Calculated properties

## La2Au6SnSiAl2 (C2/m)
PBE results
remark: doubtful: the cell and its end members may not have kept one structure
energy of mixing from LaAu3SiAl and LaAu3SnAl in the P2/m structure: 10.87 meV/atom